With DFT-PBEsol, we obtain for Ni3Al5 [P4/mmm] (+2% biaxial strain in the (001) plane) a calculated E_gap of 0.00 eV.